Computed values

Hg2ZnSe3 in Cc, No. 9, Al interstitial
functional: r2SCAN+rVV10
remark: with the framework broken
binding energy E_b of one inserted Al atom: -0.42 eV